First-principles data

compound	space group	functional	remark	formation energy referenced to the P$\bar{4}$m2 phases of KNaPbN$_{2}$ and KNaPbP$_{2}$ [meV/atom]
K2Na2Pb2P3N	Fmm2	DFT (PBE)	doubtful: the cell and its end members may not have kept one structure	15.49